First-principles data

Formula  Case  Functional  Remark  Lower bound on the mean static permittivity  Lower bound on the static permittivity along a  Lower bound on the static permittivity along b  Static relative permittivity along the c axis
rutile cell of 16 TiO<sub>2</sub> formula units with substitution of 1 La for Ti and 1 Cl for O  lowest arrangement found, stress-free, space group Cm, the ideal rutile cell's axes a ≤ b, single domain at 0 K and fixed strain  r²SCAN+rVV10 with PBEsol's Born charges and ε∞  this method missed its lab check; the rutile cell can't hold a distortion that may lower it; a very soft mode makes the permittivity uncertain along one axis; functionals disagree on whether it's polar; the cell is polar, so this may be a frozen ferroelectric's response; its symmetry isn't settled; undoped rutile TiO2 comes out much too soft  110  120  120  106